First-principles data

Task: estimate the DFT (r2SCAN) result for CaZrBi2 [R-3m, rhombohedral].
Answer: average DOS within approximately ±0.2 eV of the Fermi level 0.219 states/eV per atom and avg. Fermi velocity vF 5.539 10⁵ m/s

Task: estimate the rVV10 result for Y2ZnPd3 [R-3m, rhombohedral].
Answer: average DOS within approximately ±0.2 eV of the Fermi level 0.529 states/eV per atom

Q: What does DFT (r2SCAN) give for TiZr2Al [I4/mmm, tetragonal]?
A: The average DOS within approximately ±0.2 eV of the Fermi level is 0.891 states/eV per atom, the avg. Fermi velocity vF is 3.103 10⁵ m/s, the free-carrier plasma energy averaged over all directions is 3.758 eV, the intraband plasma energy for polarisation parallel to the basal plane is 4.214 eV, the ħω_p,c is 2.618 eV and the direction-averaged ρλ is 13.25 10⁻¹⁶ Ω m².

Q: What does DFT (r2SCAN) give for TiPtAuCu [I-4m2, tetragonal] (remark: doubtful: the average over energy may be far from the value at the Fermi level itself, and can even change the other way)?
A: The average DOS within approximately ±0.2 eV of the Fermi level is 0.700 states/eV per atom and the avg. Fermi velocity vF is 1.708 10⁵ m/s.